Computed values

DFT-PBE predicts that O5 Ta2 [Cmmm, #65] (+2% uniaxial strain parallel to [010]) has a strain energy per atom of 4.152 meV/atom and a uniaxial stress (tension positive) of 4.784 GPa.
DFT-PBEsol gives N5 Nb4 Ta1 [P-6m2, #187] (uniaxial ε_[11-20] = +2%, ε_⊥ = 0) a strain energy per atom of 7.470 meV/atom and a uniaxial stress (tension positive) of 11.49 GPa.